Compound	Symmetry	System	Method	Remark	Result
pentafluorophenylsilver (AgC₆F₅)	Cmcm	shear strain of +2.25% between the [001] and [100] directions	evGW@r2SCAN	-	computed Eg 5.9 eV
HfTiMoPd	P4mm	+2.4% (001) biaxial strain	PBEsol+DMFT	-	computed Eg 0.0 eV
SnZn₄SSe₄	R3m	-	r2SCAN+rVV10	-	theoretical density 6.185 g cm⁻³; average distance from each atom to its closest neighbor 2.651 Å; lattice constant a 3.803 Å; c 46.83 Å; average nearest-neighbor distance at the 6-coordinate Zn site 2.656 Å
SrAlGeH	P3m1	-1% (101̄0) biaxial strain	r2SCAN meta-GGA	-	volume 19 Å³ per atom
LaCoGe₆	P4/mmm	-	r2SCAN+rVV10	-	heat of formation -0.1 eV/atom
VPd₄Au₃	Fmmm	-	vdW-DF2	-	total magnetic moment per atom 0.0 μ_B/atom
C14H16Cl2N2O6	P-1	at 8 GPa	rVV10	doubtful	harmonic mean of the directional hole effective masses 2.885 m_0
Sr3Al2Sn4	C2/m	-	BEEF-vdW	-	D(E) averaged from about 0.2 eV below to about 0.2 eV above EF 0.153 states/eV per atom
Tl₄SiGeS₁₀	P1	-	r2SCAN meta-GGA	-	theoretical density 4.436 g cm⁻³; average distance from each atom to its closest neighbor 2.276 Å; lattice constant a 7.288 Å; lattice parameter b 7.317 Å; c 10.34 Å; average nearest-neighbor distance at the 4-coordinate Tl site 2.598 Å
CuGaSi₂O₆	R3	-2% (0001) biaxial strain	BLYP	-	E_strained − E_unstrained 10.50 meV/atom; ⟨σ∥⟩ (tension positive) -8.911 GPa
MnFe₃Co₂Pt₄	Pmm2	constrained to the MnFe₃Co₂Ni₄ lattice	HSE06 hybrid DFT	-	D(E) averaged from about 0.2 eV below to about 0.2 eV above EF 0.333 states/eV per atom; spin polarisation of the electronic states near the Fermi level -35.18 %; largest local magnetic moment (spin contribution) 3.611 μB
HfSnO₄	C2/m	-	r2SCAN meta-GGA	-	heat of formation -2.8 eV/atom
Pd7Al	P-1	-	PET-MAD-S 1.6 (machine-learned potential)	-	volume 15 Å³ per atom
Cs₃Au₂I	C2/c	-	r2SCAN meta-GGA	-	me* 0.84 m_0
YIn3N4	Pm-3m	-	r2SCAN meta-GGA	-	shear modulus (VRH average) 109.2 GPa; VRH Young's modulus 271.1 GPa; C11 294.2 GPa; C12 115.3 GPa; C44 124.7 GPa; Hill-averaged Poisson ratio 0.242
Pt5Ag4	I4/m	-	r2SCAN meta-GGA	-	D(E) averaged from about 0.2 eV below to about 0.2 eV above EF 0.494 states/eV per atom